Formula	Functional	Remark	Barrier height Φ_Bn [eV]	Barrier height Φ_Bp [eV]
SnSe(100) (Pnma) covered by NbAu2(10-10) (P6/mmm)	r2SCAN+rVV10 with HSE06 band edges	this method failed a lab check: a barrier's change between two metals on one substrate	-0.17	1.15